DFT results

Formula; Space group; Method; E_form [eV per atom]; experiment
Cs2NaSbCl6 double perovskite; Fm-3m; r2SCAN+rVV10; -1.9; -
AgBi2O2I3; I4/mmm; r2SCAN+rVV10; -0.9; -
Pb3I2Cl4; R-3m; r2SCAN+rVV10; -1.2; -
magnesite (magnesium carbonate); R-3c; DFT-HSE06; -2.1; formation enthalpy -1112 kJ/mol (298 K)
intermetallic Nb2Cd; Fmmm; DFT-PBE; 0.1; -
manganese sesquioxide; R-3; DFT-HSE06; -1.8; Mn2O3 (cubic, Ia-3): formation enthalpy -959 kJ/mol
nickel zirconium nitride NiZr2N2; I4/mmm; DFT-r2SCAN; -1.6; -
RbTiO2(OH); Ama2; DFT-r2SCAN; -2.4; -
lithium thorium antimonide Li2ThSb2; P-3m1; r2SCAN+rVV10; -0.9; -
potassium indium bromide K2InBr3; Immm; vdW-DF-cx; -1.4; -
chalcopyrite BeGeAs2; -; DFT-HSE06; -0.2; -
lanthanum rhodium antimonide LaRhSb; Pnma; r2SCAN+rVV10; -1.1; -
BaAuSF; Cmme; r2SCAN+rVV10; -2.3; -
BaIn3Sn; I4mm; DFT-PBEsol; -0.4; -
OsPdP6; C2/m; DFT-r2SCAN; -0.4; -
NaSb3O4I2; P1; DFT-r2SCAN; -1.2; -
CrSi2-type WAl2; -; DFT-r2SCAN; 0.0; -
TlPdPS4; P42/mcm; r2SCAN+rVV10; -0.4; -
TiGeTe6; C2/m; r2SCAN+rVV10; -0.3; -
ordered Hg0.5Cd0.5Te; Ibam; r2SCAN+rVV10; -0.3; -
sodium manganese phosphide NaMnP; P4/nmm; DFT-r2SCAN; -0.7; -
bismuth iodide; Cmcm; r2SCAN+rVV10; -0.4; BiI3 (AsI3 type, R-3): formation enthalpy -36 kcal/mol, or -0.39 eV/atom (298 K)
intermetallic NbAu2; P6/mmm; DFT-r2SCAN; -0.2; -
BaPd2P2; P4/mmm; DFT-r2SCAN; -0.9; -